Computed values

HISS gives near-interfacial V_O in an amorphous HfO₂/In₂O₃ bilayer, both layers amorphous (distance to interface 2 = 1.7 Å, in a-HfO₂, nearest neighbors 3 × Hf, 1 × In) (remark: one site in one model; shallow levels aren't counted; a nearby site is lower; a lower state of another sort isn't counted; a lower structure may be missing) a q for E_VBM ≤ E_F ≤ E_CBM in a-In₂O₃ of 2 e.